Calculated properties

Q: What does DFT (r2SCAN) give for PbBiF5 (P1)?
A: The effective hole mass 19° away from the [1−10] direction is 3.0 m_e, the effective hole mass at 26 degrees from the direction perpendicular to the a–c plane is 4.4 m_e and the hole mass 16° off the c-axis is 8.4 m_e.

Q: What does DFT (r2SCAN) give for Ba2Ti3Ru4O18 (P21/c)?
A: The hole mass 3° off the c-axis is 3.8 m_e, the hole effective mass along [010] is 28 m_e and the m* of holes at 3° from the normal to (100) is 31 m_e.

Task: estimate the DFT (r2SCAN) result for Cu2 Fe1 In1 S4 (I-42m).
Answer: ab-plane hole mass 2.1 m_e and c-axis hole mass mh,c 1.1 m_e

Task: estimate the DFT (r2SCAN) result for KCmS4 (P4/nbm).
Answer: ab-plane hole mass 0.44 m_e

Task: estimate the r²SCAN+U result for In2CrSbO8 (Cmmm).
Answer: hole effective mass along [010] 2.1 m_e, c-axis hole mass mh,c 2.2 m_e and hole mass along the a-axis 2.3 m_e

Task: estimate the r²SCAN+rVV10 result for KAcTe2 (R-3m).
Answer: ab-plane hole mass 0.83 m_e and c-axis hole mass mh,c 2.0 m_e

Task: estimate the DFT (r2SCAN) result for Al2O3 (Pnnm).
Answer: c-axis hole mass mh,c 0.81 m_e and hole effective mass along [010] 39 m_e

Task: estimate the DFT (r2SCAN) result for Li3SbO4 (P2/c).
Answer: effective hole mass 9° away from the [101] direction 1.4 m_e, hole effective mass along [010] 5.0 m_e and effective hole mass 9° away from the [10−1] direction 6.8 m_e

Q: What does DFT (r2SCAN) give for F8 Ga1 Hg2 Na1 (P2/m)?
A: The hole effective mass along [010] is 1.6 m_e.

Q: What does r²SCAN+rVV10 give for Cu1 I6 Np1 (C2/m)?
A: The effective hole mass 2° away from the [101] direction is 0.91 m_e, the hole effective mass along [010] is 4.5 m_e and the effective hole mass 2° away from the [10−1] direction is 17 m_e.

Q: What does DFT (r2SCAN) give for Ca1 O4 Y2 (Pnma)?
A: The hole mass along the a-axis is 1.9 m_e, the c-axis hole mass mh,c is 5.3 m_e and the hole effective mass along [010] is 6.3 m_e.

Task: estimate the r²SCAN+rVV10 result for Ba1 Ga2 Se6 Si1 (P1).
Answer: effective hole mass at 21 degrees from the direction perpendicular to the a–c plane 0.66 m_e, effective hole mass 24° away from the [1−11] direction 2.1 m_e and effective hole mass 18° away from the [10−1] direction 2.5 m_e

Q: What does DFT (r2SCAN) give for F6 Li1 Na1 Pt1 (P-31c)?
A: The ab-plane hole mass is 11 m_e and the c-axis hole mass mh,c is 8.8 m_e.

Q: What does DFT (r2SCAN) give for N2 Pa1 Se1 Tm1 (I4mm)?
A: The ab-plane hole mass is 0.57 m_e and the c-axis hole mass mh,c is 1.1 m_e.

Q: What does DFT (r2SCAN) give for benitoite-type BaTiGe3O9?
A: The ab-plane hole mass is 10 m_e and the c-axis hole mass mh,c is 1.7 m_e.

Task: estimate the r²SCAN+U result for CoMn2(PO4)3 (P-1).
Answer: mh* (11° from c*) 1.1 m_e, hole effective mass at 11° from the b axis 5.3 m_e and m* of holes at 14° from the a-axis 8.0 m_e

Task: estimate the DFT (r2SCAN) result for Ba1 Cd1 H1 P1 (R-3m).
Answer: ab-plane hole mass 0.35 m_e and c-axis hole mass mh,c 3.8 m_e

Q: What does DFT (r2SCAN) give for Ac2 Mn1 Pu1 S6 (R-3)?
A: The ab-plane hole mass is 2.2 m_e and the c-axis hole mass mh,c is 3.1 m_e.

Task: estimate the DFT (r2SCAN) result for Cd2(SO4)(OH)2 (P21/c).
Answer: effective hole mass 2° away from the [10−1] direction 3.6 m_e, hole effective mass along [010] 5.9 m_e and m* of holes at 24° from the normal to (100) 9.3 m_e

Q: What does r²SCAN+rVV10 give for C18H16CdN14O2 (P-1)?
A: The effective hole mass 11° away from the [110] direction is 3.4 m_e and the hole mass 3° off the c-axis is 12 m_e.

Q: What does r²SCAN+rVV10 give for C22H22Cl2CuN2O8S2 (P-1)?
A: The m* of holes at 6° from the a-axis is 34 m_e.

Q: What does DFT (r2SCAN) give for BeS (beryllium sulphide) (R3m)?
A: The ab-plane hole mass is 1.1 m_e and the c-axis hole mass mh,c is 3.1 m_e.

Q: What does r²SCAN+rVV10 give for Au1 Nd1 Sr1 Te3 (Cmcm)?
A: The hole mass along the a-axis is 0.27 m_e, the c-axis hole mass mh,c is 0.56 m_e and the hole effective mass along [010] is 1.0 m_e.

Q: What does r²SCAN+U give for F4 Mn3 O2 (Pmn21)?
A: The hole effective mass along [010] is 3.1 m_e, the c-axis hole mass mh,c is 3.8 m_e and the hole mass along the a-axis is 3.8 m_e.